Task: estimate the DFT-PBEsol result for ordered Hf0.25Ti0.25Zr1.5Pd (I4mm).
Answer: aggregate compressional wave velocity VP 4.864 km/s, polycrystalline shear wave velocity 2.441 km/s and θD from elastic constants 306.0 K

Task: estimate the GFN1-xTB (tight binding) result for Ag7 Sn1 (Fm-3m).
Answer: atomic volume 18.2 Å³ per atom

Q: What does optB86b-vdW give for Ag1 Cu4 Sn1 (F-43m)?
A: The atomic volume is 14.4 Å³ per atom.

Q: What does mBJ give for Li2LaYTe4 (P2/m) (remark: doubtful)?
A: The conduction-band effective mass is 0.56 m0.